Calculated properties

Within SevenNet-l3i5 (machine-learned potential), Bi2Ti2Sr2OF2 (space group I4/mmm) is found to have a formation energy of -2.15 eV/atom.
Within r²SCAN+rVV10, Sn2Al2TeSe (space group P2/m) is found to have a formation energy of -0.32 eV/atom.